Calculated properties

r2SCAN+U predicts that LaCrIrO6 (P-31c) (at 300 kelvin) has a frequency below which phonons contribute 50% of κ_L of 61 cm-1 and a frequency below which phonons contribute 90% of κ_L of 217 cm-1. HSE06+SOC predicts that electrons in BaSrPdO3 (C2/m) has a maximum PF/τ at 300 K of 26 ×10¹⁰ W/(m K² s), a maximum PF/τ at 600 K of 51 ×10¹⁰ W/(m K² s) and a maximum PF/τ at 900 K of 74 ×10¹⁰ W/(m K² s). r2SCAN+rVV10 and HSE06 predicts that UO2Br (Cmcm) has a static ε_r of 14.4. HSE06+SOC predicts that electron carriers in Cu3NbTe3Se (R3m) has a Seebeck coefficient at 300 K and a carrier concentration of 1e+18 cm⁻³ of -602 μV/K, a Seebeck coefficient at 300 K and a carrier concentration of 1e+19 cm⁻³ of -405 μV/K, a Seebeck coefficient at 300 K and a carrier concentration of 1e+20 cm⁻³ of -213 μV/K and a Seebeck coefficient at 300 K and a carrier concentration of 1e+21 cm⁻³ of -65 μV/K. r²SCAN gives cesium 5-azidotetrazolate (CsCN7) (P212121) an elastic stiffness C11 of 17.5 GPa, an elastic stiffness C12 of 9.8 GPa, an elastic stiffness C13 of 8.2 GPa, an elastic stiffness C22 of 34.6 GPa, an elastic stiffness C23 of 6.7 GPa and an elastic stiffness C33 of 12.6 GPa. PBEsol+SOC gives Sr2Pb3 (P4/mbm) a superconducting pairing gap of 0.17 meV, a superconducting gap spread of 26 %, a superconducting London penetration depth of 84 nm, a coherence length ξ of 360 nm, a γ (with electron-phonon mass enhancement) of 9.3 mJ/(K² mol of formula units) and a DOS at E_F summed over both spin channels of 0.48 per eV per atom. r²SCAN gives EuOs2P2 (I4/mmm) a lattice vibrational free energy at 50 K of 38 meV atom⁻¹, a lattice vibrational free energy at 100 K of 33 meV atom⁻¹, a lattice vibrational free energy at 200 K of 14 meV atom⁻¹, a lattice vibrational free energy at 298 K of -15 meV atom⁻¹, a lattice vibrational free energy at 600 K of -144 meV atom⁻¹ and a lattice vibrational free energy at 1000 K of -375 meV atom⁻¹. r²SCAN predicts that MoAl12 (Im-3) has a lattice vibrational free energy at 50 K of 44 meV atom⁻¹, a lattice vibrational free energy at 100 K of 43 meV atom⁻¹, a lattice vibrational free energy at 200 K of 32 meV atom⁻¹, a lattice vibrational free energy at 298 K of 11 meV atom⁻¹, a lattice vibrational free energy at 600 K of -93 meV atom⁻¹ and a lattice vibrational free energy at 1000 K of -290 meV atom⁻¹. r2SCAN+rVV10 predicts that iron(II) sulfide (FeS) (Cmme) (at 600 kelvin) has a lattice contribution to the thermal conductivity along a within one grain of size 100 nm of 5.9 W m⁻¹ K⁻¹, a lattice thermal conductivity κ_L of an individual 100 nm crystallite along the b axis of 6.3 W m⁻¹ K⁻¹ and a κ_L ∥ c (within one 100 nm grain) of 0.72 W m⁻¹ K⁻¹. HSE06+SOC gives electron carriers in TlBS2 (R-3m) a Seebeck coefficient at 900 K and a carrier concentration of 1e+18 cm⁻³ of -669 μV/K, a Seebeck coefficient at 900 K and a carrier concentration of 1e+19 cm⁻³ of -471 μV/K, a Seebeck coefficient at 900 K and a carrier concentration of 1e+20 cm⁻³ of -272 μV/K and a Seebeck coefficient at 900 K and a carrier concentration of 1e+21 cm⁻³ of -69 μV/K. HSE06+SOC gives electron carriers in Au2TeS (Cm) a Seebeck coefficient at 300 K and a carrier concentration of 1e+18 cm⁻³ of -21 μV/K, a Seebeck coefficient at 300 K and a carrier concentration of 1e+19 cm⁻³ of -35 μV/K, a Seebeck coefficient at 300 K and a carrier concentration of 1e+20 cm⁻³ of -65 μV/K and a Seebeck coefficient at 300 K and a carrier concentration of 1e+21 cm⁻³ of -18 μV/K. r²SCAN gives Ag2BiAlS4 (Pmn21) a lattice vibrational free energy at 50 K of 32 meV atom⁻¹, a lattice vibrational free energy at 100 K of 26 meV atom⁻¹, a lattice vibrational free energy at 200 K of 3 meV atom⁻¹, a lattice vibrational free energy at 298 K of -31 meV atom⁻¹, a lattice vibrational free energy at 600 K of -177 meV atom⁻¹ and a lattice vibrational free energy at 1000 K of -429 meV atom⁻¹.